Calculated properties

Compound, Space group, System, Functional, Remark, E_surf [J m-2]
BaO4, "P-1, #2", (011) surface plane, r2SCAN meta-GGA, perhaps lowered by a distortion, 0.25
Cu6Pd12Sb, "R-3, #148", (32-51) surface plane, r2SCAN meta-GGA, -, 1.41
Ge3Ni2Y, "I4/mmm, #139", "(114) surface plane, non-spin-polarized", r2SCAN meta-GGA, -, 1.32
Ag2Au2Ba5, "Cmce, #64", (100) surface plane, r2SCAN meta-GGA, -, 0.38